When a neutral Bi-on-La antisite (site 1 of 3) in La7Bi3N2 in I4/mmm (24-atom cell, from the pure elements) is calculated with DFT-HSE06 (remark: doubtful: it includes the strain energy of another functional's geometry), the formation energy E_f is 0.15 eV.